1. aqueous-phase reaction between HF and Si(OH)(NH2)3 forming NH3 and SiF(OH)(NH2)2, 1 M in pure H2O, no dissociation, no explicit solvent waters: DLPNO-CCSD(T)/CBS//B3LYP-D4 plus ωB97M-V/SMD solvation (remark: checked against only a few measurements; the continuum hydrates HF too weakly) ΔG of reaction (25 °C) -92.8 kJ mol⁻¹
2. aqueous reaction H2O + Y(OH)2(OY(OH)2(H2O))(H2O) → Y(OH)3(H2O) + Y(OH)3(H2O), 1 M in pure H2O, no dissociation, no explicit solvent waters: PBE0-D3(BJ)/SMD//B3LYP-D4 (remark: checked against only a few measurements) ΔG of reaction (25 °C) 48.7 kJ mol⁻¹
3. aqueous-phase reaction between HF and GeH(OH)2(SiH3) forming H2 and GeF(OH)2(SiH3), 1 M in pure H2O, no dissociation, no explicit solvent waters: ωB97M-V/SMD//B3LYP-D4 (remark: checked against only a few measurements; the continuum hydrates HF too weakly) ΔG of reaction (25 °C) -56.1 kJ mol⁻¹, electronic energy change of the reaction -53.0 kJ mol⁻¹
4. aqueous-phase reaction between HF and Si(OH)2(NH2)2 forming NH3 and SiF(OH)2(NH2), 1 M in pure H2O, no dissociation, no explicit solvent waters: ωB97M-V/SMD//B3LYP-D4 (remark: checked against only a few measurements; the continuum hydrates HF too weakly) ΔG of reaction (25 °C) -86.0 kJ mol⁻¹, electronic energy change of the reaction -83.3 kJ mol⁻¹
5. the aqueous reaction HF + Ge(OH)3(NH2) → NH3 + GeF(OH)3, undissociated molecules at 1 mol/L in pure water, no explicit solvent: PBE0-D3(BJ)/SMD//B3LYP-D4 (remark: checked against only a few measurements; the continuum hydrates HF too weakly) ΔG of reaction (25 °C) -41.6 kJ mol⁻¹
6. aqueous reaction Si(OH)2(OSiH3)(CH=CH2) + H3PO4 → Si(OH)2(CH=CH2)(OP(O)(OH)2) + SiH3(OH), 1 M in pure H2O, no dissociation, no explicit solvent waters: LC-ωPBE-D3(BJ)/SMD//B3LYP-D4 (remark: checked against only a few measurements) ΔG of reaction (25 °C) 9.4 kJ mol⁻¹
7. the aqueous reaction CH3C(O)OOH + GeHF(GeH3)2 → CH3COOH + GeHF(GeH3)(OGeH3), undissociated molecules at 1 mol/L in pure water, no explicit solvent: r2SCAN-D4/SMD//B3LYP-D4 (remark: checked against only a few measurements) ΔG of reaction (25 °C) -355.2 kJ mol⁻¹
8. aqueous-phase reaction between HF and SiF(OH)2(CH2SiH3) forming SiH3(CH3) and SiF2(OH)2, 1 M in pure H2O, no dissociation, no explicit solvent waters: LC-ωPBE-D3(BJ)/SMD//B3LYP-D4 (remark: checked against only a few measurements; the continuum hydrates HF too weakly) ΔG of reaction (25 °C) -111.5 kJ mol⁻¹
9. aqueous-phase reaction between HF and GeH2(SiH3)2 forming GeHF(SiH3)2 and H2, 1 M in pure H2O, no dissociation, no explicit solvent waters: PBE0-D3(BJ)/SMD//B3LYP-D4 (remark: checked against only a few measurements; the continuum hydrates HF too weakly) ΔG of reaction (25 °C) -12.3 kJ mol⁻¹
10. aqueous-phase reaction between HF and Si(SiH3)3(OSiH3) forming SiF(SiH3)2(OSiH3) and SiH4, 1 M in pure H2O, no dissociation, no explicit solvent waters: ωB97M-V/C-PCM//B3LYP-D4 (remark: checked against only a few measurements) ΔG of reaction (25 °C) -133.0 kJ mol⁻¹
11. aqueous-phase reaction between H2O2 and SiH2(SiH3)2 forming SiH(OOH)(SiH3)2 and H2, 1 M in pure H2O, no dissociation, no explicit solvent waters: ωB97M-V/C-PCM//B3LYP-D4 (remark: checked against only a few measurements) ΔG of reaction (25 °C) -34.7 kJ mol⁻¹
12. aqueous-phase reaction between Si(OH)3(NHBH2) and H2O forming BH2(NH2) and Si(OH)4, 1 M in pure H2O, no dissociation, no explicit solvent waters: PBE0-D3(BJ)/SMD//B3LYP-D4 (remark: checked against only a few measurements) ΔG of reaction (25 °C) -55.7 kJ mol⁻¹